Simulation summary

compound	space group	functional	magnetic moment [μB/atom]
NaTa2S4	P-3m1	r2SCAN+rVV10	0.00